DFT-r2SCAN predicts that monoclinic La2Fe2B2C (C2/m) has a centre of gravity of the occupied B 2p states with respect to the Fermi energy of -2.53 eV, a n(C 2p) per atom summed over filled states of 3.1 and a centre of gravity of the occupied C 2p states with respect to the Fermi energy of -3.54 eV.
DFT-r2SCAN gives monoclinic Sr2Ir2Si (C2/c) an unscreened plasma energy of the conduction electrons of 2.32 eV, a minimum unscreened plasma energy over polarizations of 1.45 eV, a lowest plasmon frequency of 12.60 eV, a percentage of solar radiation absorbed by an opaque slab of 53 %, a daylight transmission at 10 nm thickness of 32 % and a width of the energy range where the principal components of Re ε differ in sign of 0.00 eV.
r²SCAN+U gives orthorhombic Cr2O(PO4)2 (Pnma) a net magnetization of 0.29 T and a spin polarization at the Fermi level of 100 %.
DFT-r2SCAN predicts that LaCuW2O8 (P-1) has a m_e* of 4.10 mₑ.